Computed values

Formula	Space group	Functional	Result
monoclinic Li$_{2}$Ni$_{3}$Si$_{3}$O$_{10}$	C2/c, no. 15	r2SCAN+U	free energy of adsorbed OH 1.47 eV; overpotential of oxygen evolution 0.95 V; free energy of the step from OH to O 2.18 eV; distance from 1.6 eV of the free energy of the step from OH to O 0.58 eV
orthorhombic DyVO$_{3}$	Pnma, no. 62	r2SCAN+U	free energy of adsorbed OH -1.44 eV; overpotential of oxygen evolution 1.74 V; free energy of the step from OH to O 0.48 eV; distance from 1.6 eV of the free energy of the step from OH to O 1.12 eV
triclinic aluminium orthovanadate	P$\bar{1}$, no. 2	r2SCAN+U	free energy of adsorbed OH 3.09 eV; overpotential of oxygen evolution 1.86 V; free energy of the step from OH to O 1.93 eV; distance from 1.6 eV of the free energy of the step from OH to O 0.33 eV
orthorhombic TaNbO$_{5}$	Pnma, no. 62	DFT (r2SCAN)	free energy of adsorbed OH 2.17 eV; overpotential of oxygen evolution 1.17 V; free energy of the step from OH to O 2.40 eV; distance from 1.6 eV of the free energy of the step from OH to O 0.80 eV
rhombohedral AlVO$_{3}$	R$\bar{3}$, no. 148	r2SCAN+U	free energy of adsorbed OH -0.19 eV; overpotential of oxygen evolution 1.59 V; free energy of the step from OH to O 0.23 eV; distance from 1.6 eV of the free energy of the step from OH to O 1.37 eV
alpha-copper(II) orthovanadate	P$\bar{1}$, no. 2	r2SCAN+U	free energy of adsorbed OH 1.81 eV; overpotential of oxygen evolution 0.79 V; free energy of the step from OH to O 2.02 eV; distance from 1.6 eV of the free energy of the step from OH to O 0.42 eV
Ca3Mo2O7	Cc	r2SCAN+U	free energy of adsorbed OH -0.87 eV; overpotential of oxygen evolution 1.89 V; free energy of the step from OH to O -0.05 eV; distance from 1.6 eV of the free energy of the step from OH to O 1.65 eV
orthorhombic ScVO$_{3}$	Ibca, no. 73	DFT (r2SCAN)	free energy of adsorbed OH 0.25 eV
YMoO3	Pnma	r2SCAN+U	free energy of adsorbed OH -1.10 eV; overpotential of oxygen evolution 1.69 V; free energy of the step from OH to O 0.26 eV; distance from 1.6 eV of the free energy of the step from OH to O 1.34 eV
double perovskite Sr$_{2}$InOsO$_{6}$	-	DFT (r2SCAN)	free energy of adsorbed OH -0.35 eV; overpotential of oxygen evolution 1.95 V; free energy of the step from OH to O 0.13 eV; distance from 1.6 eV of the free energy of the step from OH to O 1.47 eV
FeTi2O5	Cmcm	r2SCAN+U	free energy of adsorbed OH 0.11 eV; overpotential of oxygen evolution 0.78 V; free energy of the step from OH to O 1.38 eV; distance from 1.6 eV of the free energy of the step from OH to O 0.22 eV
cubic MgMo$_{2}$O$_{4}$	Fd$\bar{3}$m, no. 227	r2SCAN+U	free energy of adsorbed OH -1.56 eV; overpotential of oxygen evolution 2.21 V; free energy of the step from OH to O 0.05 eV; distance from 1.6 eV of the free energy of the step from OH to O 1.55 eV